Calculated properties

| Formula | Case | Functional | Remark | Result |
|---|---|---|---|---|
| Ge(111), with one H on each top Ge atom | etch step (*Ge)3Ge• + BCl3(g) → (*Ge)3GeCl + BCl2(g) (the dangling bond taking Cl from BCl3), 1.25 nm² cell | r²SCAN+rVV10 | - | ΔE_ZPE (separated reactants → separated products) -0.05 eV |
| fluorinated (0001)-oriented alpha-phase Al2O3, fluorine areal density 15.3×10¹⁴ cm⁻² | reaction Al(OiPr)3* → Al vacancy + Al(OiPr)3(g) at a top Al atom (originally bonded to 3 O and 3 F), 1.37 nm² surface cell | ωB97M-V//r²SCAN+rVV10 | not checked against measurements; a state may be metastable | etch product desorption energy 3.70 eV |